3C-silicon carbide [F-43m], Hf substitutional on C (HfC), q = +2, Hf relaxed into a vacancy–Hf_i-like complex, phonon–electron scattering omitted, n_def = 1 × 10^20 cm^-3; HSE06 (partly with r²SCAN force constants) + T-matrix and Boltzmann transport (remark: the same calculation in r2SCAN missed its lab check on dopants that give free carriers; the defect's scattering is probably a little low; may not be converged in the phonon mesh; from a small supercell, whose images affect the defect strongly); lattice thermal conductivity reduction at 300 K: 78 %; excess thermal resistivity at 300 K: 6.6 m K/kW
wurtzite AlN [P63mc], Ag on Al's site, charge -2, no free-carrier scattering, 1e20 defects/cm³, averaged over directions; PBEsol (partly with r²SCAN force constants) + T-matrix and Boltzmann transport (remark: the same calculation in r2SCAN missed its lab check on dopants that give free carriers; the defect's scattering is probably a little low; from a small supercell, whose images affect the defect strongly); lattice thermal conductivity reduction at 300 K: 66 %; excess thermal resistivity at 300 K: 6.1 m K/kW
rhombohedral indium gallium zinc oxide [R3m], Sc substitutional on Zn (ScZn), ordered host, defect charge +1, defect density 1E20/cm³, carrier scattering of phonons omitted, direction-averaged; HSE06 (partly with r²SCAN force constants) + T-matrix and Boltzmann transport (remark: the same calculation in r2SCAN missed its lab check on dopants that give free carriers; the defect's scattering is probably a little low; the real, disordered material conducts heat much less well; probably a little high, from the phonon mesh); lattice thermal conductivity reduction at 300 K: 4.5 %; excess thermal resistivity at 300 K: 1.8 m K/kW
diamond (carbon), Se at a substitutional site (SeC), charge q = 0, n_def = 1×10²⁰ cm⁻³; r²SCAN + T-matrix and Boltzmann transport (remark: this method missed its lab check); lattice thermal conductivity reduction at 300 K: 85 %; excess thermal resistivity at 300 K: 2.4 m K/kW
zinc-blende GeSi, Sb substitutional on Ge (SbGe), ordered cell, defect charge +1, defect density 1e20 cm⁻³, scattering by free carriers not included; HSE06 (partly with r²SCAN force constants) + T-matrix and Boltzmann transport (remark: the same calculation in r2SCAN missed its lab check on dopants that give free carriers; the real, disordered material conducts heat much less well); lattice thermal conductivity reduction at 300 K: 40 %; excess thermal resistivity at 300 K: 5.1 m K/kW
zinc-blende indium phosphide, C substitutional on In (CIn), net charge +1 per defect, number density 1 x 10^20/cm^3, scattering by free charge carriers excluded; PBEsol (partly with r²SCAN force constants) + T-matrix and Boltzmann transport (remark: the same calculation in r2SCAN missed its lab check on dopants that give free carriers; the defect's scattering is probably a little low); lattice thermal conductivity reduction at 300 K: 58 %; excess thermal resistivity at 300 K: 27 m K/kW
MgO [Fm-3m], Pt on Mg's site, neutral, 2 unpaired electrons, 1e20 defects/cm³; HSE06 (partly with r²SCAN force constants) + T-matrix and Boltzmann transport (remark: the same calculation in r2SCAN missed its lab check; leaves out scattering by the defect's spin or reorientation); lattice thermal conductivity reduction at 300 K: 31 %; excess thermal resistivity at 300 K: 8.0 m K/kW
silicon-I, S at a substitutional site (SSi), q = +1, S = 1/2, n_def = 1 × 10²⁰ cm⁻³, no scattering by free electrons or holes; r²SCAN + T-matrix and Boltzmann transport (remark: this method missed its lab check on dopants that give free carriers; leaves out scattering by the defect's spin or reorientation); lattice thermal conductivity reduction at 300 K: 63 %; excess thermal resistivity at 300 K: 10 m K/kW
alpha-Al2O3 [R-3c], Ag on Al's site, charge -2, Ag relaxed off the site, no free-carrier scattering, 1e20 defects/cm³, averaged over directions; PBEsol (partly with r²SCAN force constants) + T-matrix and Boltzmann transport (remark: the same calculation in r2SCAN missed its lab check on dopants that give free carriers; the defect's scattering is probably a little low; may not be converged in the phonon mesh); lattice thermal conductivity reduction at 300 K: 34 %; excess thermal resistivity at 300 K: 14 m K/kW
tetragonal rutile tin dioxide, Fe at an interstitial site (Fe_i), q = +3, S = 5/2, n_def = 1×10²⁰ cm⁻³, without phonon–carrier scattering, orientational average; PBEsol (partly with r²SCAN force constants) + T-matrix and Boltzmann transport (remark: the same calculation in r2SCAN missed its lab check on dopants that give free carriers; the defect's scattering is probably a little low; leaves out scattering by the defect's spin or reorientation; rough, as an atom is too loosely held to be harmonic); lattice thermal conductivity reduction at 300 K: 42 %; excess thermal resistivity at 300 K: 19 m K/kW
c-boron nitride, Be substitutional on B (BeB), net charge -1 per defect, number density 1 x 10^20/cm^3, scattering by free charge carriers excluded; HSE06 (partly with r²SCAN force constants) + T-matrix and Boltzmann transport (remark: the same calculation in r2SCAN missed its lab check on dopants that give free carriers; the defect's scattering is probably a little low); lattice thermal conductivity reduction at 300 K: 14 %; excess thermal resistivity at 300 K: 0.18 m K/kW